Computed values

| Compound | Case | Theory | Remark | BE(C 1s) relative to E_vac of the surface prior to adsorption (single-line experimental calibration) [eV] |
|---|---|---|---|---|
| β-Si3N4 (10-10) with surface densities of 4.5 nm⁻² for NH2 and 4.5 nm⁻² for NH | C atom (in C5H7O2, which has no bond to the surface; bonded to O and 2 C; one of 2 alike) of reacted acetylacetone (enol) (split into C5H7O2 (with no bond to the surface) and H (on N)), adsorption density 0.76 nm⁻² | r2SCAN ΔSCF on r2SCAN+rVV10 geometries | its lab check passed, but had no case like this; other products may be lower | 290.79 |